## elemental ruthenium (Ru) (P63/mmc, No. 194), periodically ordered alloy containing 1 Be_Ru per 16 Ru lattice sites, neutral Ru15Be supercell, space group P-6m2, uniaxial tension along [0001], all other stress components relaxed
DFT (r2SCAN) results
remark: run without spin, though a magnetic state lies lower at the highest stress
transverse strain ε⊥ orthogonal to [2-1-10] and the load under an applied tensile strain of 15%: -2.9 %
transverse strain ε⊥ orthogonal to [2-1-10] and the load under an applied tensile strain of 17.5%: -3.3 %